TiMoS2 in P-3m1, #164; DFT (PBE); magnetic moment per atom 0.00 μB per atom